Calculated properties

When HfWIr2O8 (Pmmm) is calculated with GGA-PBEsol, the calculated density is 10.74 g cm⁻³, the average nearest-neighbor distance ⟨dNN⟩ is 1.988 Å, the cell parameter a is 3.134 Å, the unit cell dimension b is 6.534 Å, the unit-cell parameter c is 6.606 Å and the average distance between Ir and its 6 nearest neighbours is 2.026 Å.
We ran r²SCAN+SOC on ordered Mo0.25W0.75GeSi (I4mm) (remark: doubtful: it includes the strain energy of another functional's geometry) and found that its enthalpy of formation is -0.10 eV/atom.
When ordered Sr0.5Ba0.5H2 (P4/mmm) is calculated with HSEsol, the calculated direct band gap is 1.706 eV.
We ran PBE+D3(BJ) on In3SbP2 (I-4m2) and found that its atomic volume is 28.6 Å³/atom.